Computed values

| formula | symmetry | system | method | remark | net magnetic moment μ [μ_B/atom] |
|---|---|---|---|---|---|
| RaIrPtO6 | P-31c | - | GAM | - | 0.32 |
| CrV$_{4}$CN$_{4}$ | I4mm, no. 107 | constrained to the Ti$_{4}$CrCN$_{4}$ lattice | r2SCAN meta-GGA | doubtful | 0.28 |
| CoPt2Pd | P4/mmm | spins 90° spiral | WC | - | 0.00 |
| Ni$_{7}$PtCoFe$_{3}$ | Pmmm, no. 47 | biaxially strained by +1% in the (001) plane | rMS-RPBEl | - | 1.33 |
| Ti5Co3 | P4/mmm | at 6 GPa | DFT-LDA | doubtful: the result may owe much to the strain of another method's geometry | 0.02 |
| VPrOSe$_{2}$ | C2/m, no. 12 | - | optPBE-vdW | - | 0.80 |
| Mn$_{3}$Si (trimanganese silicide) | Pm$\bar{3}$n, no. 223 | pressure: 8 GPa | DFT-LDA | - | 0.27 |
| Mn2CrSe6 | C2/m | - | mBEEF | - | 0.91 |
| MnTaSe$_{5}$ | P2$_{1}$/m, no. 11 | moments aligned ferromagnetically | vdW-DF-cx | - | 0.52 |
| Ni$_{7}$Ta | C2/m, no. 12 | alternating spin-up and spin-down (010) planes | r2SCAN meta-GGA | - | 0.00 |
| Sn2MnSe3S3 | Cm | +1.5% biaxial strain in the (001) plane, other dimensions held | r2SCAN+rVV10 | - | 0.33 |
| SnMoTe$_{4}$ | Cmc2$_{1}$, no. 36 | constrained to the ZrSnTe$_{4}$ lattice | r2SCAN+rVV10 | - | 0.22 |